DFT results

Crystal; Space group; Method; Remark; Result
Ca₂N₆SrZr₃; No. 12; DFT (r2SCAN); doubtful; mean electron effective mass 0.30 m_e
CaIn4Zn2; I4/mmm; MACE-MPA-0 (machine-learned potential); without LO-TO splitting; highest zone-center phonon frequency 184 cm-1